Calculated properties

With HSE06, we obtain for hydrogen interstitial defect in amorphous In-Ga-Zn oxide of metal composition In:Ga:Zn = 5:1:3 (remark: a learned potential made the glass; the activation energy is too high, to judge by measurements) a standard deviation over samples of the long-range migration barrier from the deepest site (charge +1) of 0.14 eV. Calculations on interstitial H in amorphous In-Ga-Zn oxide (In:Ga:Zn = 10:1:1) with HSE06 (remark: a learned potential made the glass; the activation energy is too high, to judge by measurements) yield a standard deviation over samples of the long-range migration barrier from the deepest site (charge +1) of 0.15 eV.